Simulation summary

TaW2C2 (R-3m)
functional: r2SCAN meta-GGA
V/N: 11.9 Å³ per atom

CdSb$_{4}$Te$_{7}$ (P-3m1, #164)
functional: HSE06+D3
calculated E$_{gap}$: 0.18 eV